[PBEsol ΔSCF on r²SCAN+rVV10 geometries] bare, unpassivated (110) InAs, surface As atom (bonded to H and 3 In; 0.3 Å below the adsorbate-free surface's top heavy atom) beside the adsorbed product of the step N2H4 → NHNH2* + H* (N2H4 dissociates at a bond to H), adsorbate coverage of 0.64 per nm² (remark: its lab check passed, but had no case like this; its calibration, in a metal, may not carry over; the product may have lower forms): core-level As 3d5/2 binding energy (from the vacuum level of the adsorbate-free surface, calibrated to one measured line) = 46.01 eV
[r²SCAN ΔSCF on r²SCAN+rVV10 geometries] GaAs(100)-(2×2), ending in As dimers with one H each, surface As atom (bonded to 2 Ga and As; 0.2 Å below the adsorbate-free surface's top heavy atom) beside reacted SiMe3(NMe2) (turned into C5H16NSi (with H from the slab, with no bond to the surface)), adsorbate coverage of 0.78 per nm² (remark: its lab check passed, but had no case like this; its calibration, in a metal, may not carry over; other products may be lower): core-level As 3d5/2 binding energy (from the vacuum level of the adsorbate-free surface, calibrated to one measured line) = 45.26 eV